DFT results

With r2SCAN with HSE06 band edges, we obtain for a Dy dopant on an Ag site in trigonal Ag$_{2}$GaAlO$_{4}$ (space group P$\bar{3}$m1, #164) (remark: further charges may be stable) a no-phonon line energy for hole trapping by the defect in charge state +1 of 1.99 eV, an E$_{rel}$ (h⁺ capture at q = +1) of 0.27 eV, an average phonon energy ⟨ħω⟩ for hole trapping at a defect of charge +1 of 76 meV, a Huang–Rhys factor (lower bound) for hole capture in the +1 charge state of 3.6, a classical hole capture barrier from the configuration coordinate diagram (initial charge +1) of 2.71 eV and a photoluminescence peak energy for radiative recombination of a valence-band hole with the defect in charge state +1 of 1.71 eV. Calculations on a neutral Y vacancy in ThSi2-type YSi2 (space group I41/amd) (Y-rich) with r2SCAN yield a formation energy of the unrelaxed defect of 3.27 eV. With r2SCAN, we obtain for the monoclinic AgBO$_{2}$ (130) surface (space group Cc, #9) (terminated by O (out of AgO), with AgB beneath and, on the other side, terminated by Ag (out of AgO), with O beneath) an average surface energy of 0.55 J/m² and a mean direction-averaged surface stress (tensile positive) of 0.2 N/m. Calculations on Si on Sb's site in Mg2GaSbN4 (space group Pmn21) (in equilibrium with the phases into which the crystal would decompose) with r2SCAN with HSE06 band edges (remark: further charges may be stable) yield a defect formation enthalpy with the Fermi energy at midgap of 1.75 eV. Calculations on a random alloy of ZnSnSb0.75As1.25 (space group I-42d) with r2SCAN+rVV10 yield an atomic volume of 27.1 Å³ per atom. With DD-RSH-CAM, we obtain for a Mg dopant on a Li site in triclinic KLi$_{4}$NbO$_{5}$ (space group P$\bar{1}$, #2) (lattice site 2i, frac. coords [0.16, -0.0, 0.38]) an ε(+/0) − E$_{v}$ of 5.94 eV and an E$_{c}$ − ε(+/0) of 1.66 eV. Calculations on a vacancy on the Ag sublattice in tetragonal Ag$_{2}$InBS$_{4}$ (space group I$\bar{4}$, #82) (2c lattice site at (0, 0.5, 0.25) in reduced coordinates) with HSE06 yield an ε(0/−) − E$_{v}$ of 0.11 eV and an E$_{c}$ − ε(0/−) of 2.04 eV. With HSE06, we obtain for a Nb dopant on a Hf site in triclinic HfZr$_{3}$O$_{8}$ (space group P1, #1) a no-phonon line energy for hole trapping by the defect in charge state 0 of 3.69 eV, an E$_{rel}$ (h⁺ capture at q = 0) of 0.94 eV, an average phonon energy ⟨ħω⟩ for hole trapping at a defect of charge 0 of 75 meV, a Huang–Rhys factor (lower bound) for hole capture in the 0 charge state of 12.4, a classical hole capture barrier from the configuration coordinate diagram (initial charge 0) of 2.03 eV and a photoluminescence peak energy for radiative recombination of a valence-band hole with the defect in charge state 0 of 2.75 eV. With r2SCAN with HSE06 band edges, we obtain for Ge on P's site in BeGeP2 (space group I-42d) an ε(+/0) − E$_{v}$ of 0.07 eV, an E$_{c}$ − ε(+/0) of 1.55 eV, an ε(0/−) − E$_{v}$ of 0.65 eV and an E$_{c}$ − ε(0/−) of 0.96 eV. With r2SCAN, we obtain for the rhombohedral Y$_{3}$Mg$_{2}$TiS$_{8}$ (10$\bar{1}$1) surface (space group R$\bar{3}$m, #166) (terminated by a half layer of Y, with Mg beneath, from the bulk band edges) an electron affinity (EA) of 3.50 eV. With HSE06, we obtain for an Al dopant on a Zr site neighboring a Sr dopant on a Hf site in monoclinic HfZrO$_{4}$ (space group Pc, #7) (ordered alloy phase) (remark: the host may rearrange around Al_Zr–Sr_Hf(-1)) a magnetic moment (q = -1) of 0 μ_B. With r2SCAN with HSE06 band edges, we obtain for a vacancy on the Ag sublattice in monoclinic AgGeSiP$_{3}$ (space group Cm, #8) (under the most favorable growth conditions for the defect) an E$_{f}$(q = +1, E$_{F}$ = E$_{VBM}$) of 1.08 eV, an E$_{f}$(q = 0, E$_{F}$ = E$_{VBM}$) of 0.45 eV and an E$_{f}$(q = -1, E$_{F}$ = E$_{VBM}$) of 0.49 eV. Calculations on the rhombohedral TlTbS$_{2}$ (10$\bar{1}$10) surface (space group R$\bar{3}$m, #166) (S-terminated, with TlTb beneath, from the bulk band edges) with r2SCAN+rVV10 (remark: 4f levels left out) yield an electron affinity (EA) of 3.00 eV. Calculations on monoclinic Ni$_{2}$PtS$_{6}$ (space group C2/m, #12) with r2SCAN+rVV10 yield a monolayer IP of 6.27 eV, a χ (monolayer) of 5.31 eV, a monolayer thickness between outermost atomic centers of 2.52 Å, a layer strain upon isolation from the bulk of -0.2 %, an interlayer d-spacing of the bulk of 5.46 Å and a closest interlayer contact distance of 3.58 Å. With r2SCAN with HSE06 band edges, we obtain for a Cr dopant on a Be site in orthorhombic BeSiAsP (space group I2$_{1}$2$_{1}$2$_{1}$, #24) a number of unpaired electrons (q = +1) of 3, a number of unpaired electrons (q = 0) of 4 and a number of unpaired electrons (q = -1) of 5. Calculations on the (10-11) surface of NaSr3SbO6 (space group R-3c) (ending in half a plane of NaSr over O) with r2SCAN yield a surface energy γ of 1.45 J/m². With r2SCAN, we obtain for the (31-1) surface of Sr2PtIrO6 (space group C2/m) (ending in O over O, O and Sr, from the bulk band edges) an ionization potential of 4.75 eV. With r2SCAN with HSE06 band edges, we obtain for interstitial H in BaMg(CO3)2 (space group R-3c) (in the growth that favours it most) (remark: further charges may be stable) a defect formation enthalpy with the Fermi energy at midgap of 1.61 eV. With HSE06, we obtain for a La dopant on a Hf site neighboring a Sn dopant on a Hf site in monoclinic HfO$_{2}$ (remark: the host may rearrange around La_Hf–Sn_Hf(+1)) a magnetic moment (q = +1) of 2 μ_B. With r2SCAN+rVV10 with HSE06 band edges, we obtain for As on Ag's site in Rb2AgAs3Se6 (space group P21/c) (remark: further charges may be stable) a spectral width of the emission at T = 300 K (e⁻ capture, initial q = +2) of 0.39 eV. With r2SCAN, we obtain for the ThCr2Si2-type PrNi$_{2}$As$_{2}$ (103) surface (Ni-terminated, with As beneath) a surface energy γ of 0.71 J/m². With r2SCAN with HSE06 band edges, we obtain for a Pm dopant on a Sr site in monoclinic SrGaTaO$_{5}$ (space group C2/c, #15) (under the most favorable growth conditions for the defect) (remark: further charges may be stable) a defect formation enthalpy with the Fermi energy at midgap of -0.73 eV. With r2SCAN, we obtain for the (010) surface of TmOsB4 (space group Pbam) (ending in 2 B over Tm) a surface energy γ of 3.00 J/m². With r2SCAN, we obtain for monoclinic CaBi$_{2}$O$_{4}$ (space group C2/c, #15) an energy above the ground-state hull of 0.0 meV per atom, an E$_{coh}$ per atom of 4.45 eV per atom, a crystallographic density D$_{x}$ of 7.01 g cm⁻³ and a DFT+SOC formation energy of -1.765 eV per atom.